DFT results

According to r2SCAN, low-density amorphous InGaZnO4 (5.24 g/cm³) with one O atom replaced by N (at an O position whose bonds measured 1.80 and 1.87 Å to Ga and 1.95 Å to Zn before the defect was introduced) (remark: a learned potential made the glass; not checked against measurements, and a related check on crystals missed; one site in one model) has a reaction energy for filling the oxygen vacancy with ½N2 (charge state 0 → -1, Fermi level at the CBM, negative if favorable) of 0.75 eV and a reaction energy for filling the oxygen vacancy with ½N2 (charge state +2 → -1, Fermi level at the CBM, negative if favorable) of 1.08 eV.